First-principles data

1. CuLa3N3 [P4/mmm, #123]: HSE06 energy of formation -1.1 eV per atom
2. GaAlRh2Fe2Ti2 [P-4m2, #115]: PBEsol energy of formation -0.7 eV per atom
3. Cr3Nb5 [P4/mmm, #123]: PET-OMat-S (machine-learned potential) energy of formation 0.1 eV per atom
4. Fe4TaHf [P-3m1, #164]: LDA (remark: doubtful: it includes the strain energy of another functional's geometry) energy of formation -0.3 eV per atom